First-principles data

[PBEsol] Hf2InN(11-20) surface (R3m, No. 160), 9.6 Å film: surface energy = 1.93 J/m2
[r2SCAN+SOC] La2Y2Hf3 (Amm2): density of states within about 0.4 eV of the Fermi level = 1.335 states/eV per atom
[PBEsol] BaTiO3 (barium titanate) (Pm, No. 6), Si substituting for O (next to 1 Ti), 1 in 18: lattice constant a = 4.416 Å, lattice constant b = 3.876 Å, lattice constant c = 4.067 Å, mean distance from the doped site to its nearest neighbour = 2.372 Å, change in volume per atom = 9.986 %
[HSE12s] gadolinium chromate(V) zircon(110) surface, 10.1 Å film: largest spin moment on one atom = 6.957 μB
[HSE06] KBaVF6 (P3m1), neutral K interstitial, 27-atom cell: computed widest gap near the Fermi level = 2.972 eV, computed gap between filled and empty levels = 0.174 eV, net spin moment of the cell = 7 μB, largest spin moment on one atom = 2.181 μB
[PBEsol] Ga6NP3As2 (Pm, No. 6), neutral P antisite on the As site (site 2 of 2), 24-atom cell, from the pure elements: defect formation energy = -0.27 eV
[r²SCAN] RbO2F2(010) surface (C2/m, No. 12), 6.6 Å film (remark: doubtful: it includes the strain energy of another functional's geometry): surface energy = 0.06 J/m2
[PBEsol] RbNbAsO5Cl (P4/nmm, No. 129), Mo substituting for Nb, 1 in 4: net spin moment of the cell = 1 μB, largest spin moment on one atom = 0.458 μB
[HSE06] La3CdAlS7 (P63), neutral Cd-on-La antisite, 24-atom cell: computed gap between filled and empty levels = 0.000 eV
[MACE-MPA-0+D3(BJ) (machine-learned potential)] RhPS (P213): volume = 15.3 Å³/atom
[SOGGA] LaPdNiGe2 (P4/nmm, No. 129): volume = 17.4 Å³/atom
[SevenNet-l3i5 (machine-learned potential)] TaNi2Al5 (I4/mmm, No. 139), W substituting for Ta, 1 in 5: substitution energy = 0.99 eV
[PET-MAD-S 1.6 (machine-learned potential)] Pd4SnPb (Pmn2_1, No. 31): bulk modulus = 110 GPa
[HISS+SOC] In3P2Sb(110) surface (Cmc2_1, No. 36), 4.2 Å film (remark: doubtful: it includes the strain energy of another functional's geometry): surface energy = 0.45 J/m2
[LDA] 2H-MoTe2 (P63/mmc), La substituting for Mo, 1 in 8 (remark: doubtful: the moment doesn't fit the electron count, so bands are partly filled on this k-mesh): net spin moment of the cell = 1.45 μB, largest spin moment on one atom = 0.197 μB
[BEEF-vdW] Ru5Ni (R32), (10-10) surface, 4.0 Å film: density of states within about 0.2 eV of the Fermi level = 1.535 states/eV per atom
[PET-OMAD-S (machine-learned potential)] BaY3Ru (P6_3/mmc, No. 194): lowest optical phonon at the zone centre (negative if imaginary) = 45.52 cm⁻¹
[r²SCAN] WNi3Zn2 (P4/mmm), (101) surface, 12.9 Å film: work function = 4.48 eV
[HSE06] WCo2Ni, (100) film, about 9 Å thick ({110} on the underlying tetragonal axes): computed band gap = 0.00 eV
[HSE06] Cs2ThI6, (111) surface slab, about 14 Å thick (on the ordered crystal's own axes), with Cl for the outermost I: ionization energy = 6.24 eV
[r²SCAN] Ba4Ag3Cu (Pmm2, No. 25), neutral interstitial C atom, 32-atom cell, from the pure elements: defect formation energy = 1.40 eV
[MS0] MgGe2I6 (C2/m, No. 12), 2D sheet, 1 layer: electron affinity = 3.32 eV
[PBEsol] HfNb2Sn(100) surface (P2_1/m, No. 11), 8.5 Å film: surface energy = 2.19 J/m2
[r²SCAN] MgAu2ZnAl (P3m1, No. 156), neutral Al antisite on the Mg site, 30-atom cell: mean outward shift of the defect site's first shell of neighbours = -0.007 Å, largest shift of a host atom = 0.081 Å
[r²SCAN] Ca2MgO3(11-20) surface (P-3m1, No. 164), 8.1 Å film: ionization energy = 3.94 eV
[PBEsol] TaRu2 (I41/amd), (001) surface, 12.0 Å film: work function = 4.91 eV
[r²SCAN] La2NiPtPd4B (I4mm): density = 10.47 g/cm³, mean distance to the nearest neighbour = 2.342 Å, lattice constant a = 6.012 Å, lattice constant c = 8.491 Å, mean distance from Pt to its nearest neighbour = 2.152 Å, mean distance from Ni to its nearest neighbour = 1.992 Å
[HSE06] CaCo2SiGe (I4mm, No. 107), As substituting for Si, 1 in 5 (remark: doubtful: it includes the strain energy of another functional's geometry): substitution energy = -0.23 eV
[HSE06@PBE] Sn3S4Se2 (C2/m, No. 12), 2D sheet, 2 layers: computed band gap = 1.64 eV
[r²SCAN] YGa3Al2(10-10) surface (P-3m1, No. 164), 11.7 Å film: work function = 4.24 eV
[HSE06] Sc2InN3 (Pmmm, No. 47), neutral vacant N site (site 4 of 4), 48-atom cell (remark: doubtful): computed widest gap near the Fermi level = 0.814 eV
[optB88-vdW] Pd3Au4AgSn8 (P-3m1, No. 164): density of states within about 0.4 eV of the Fermi level = 0.383 states/eV per atom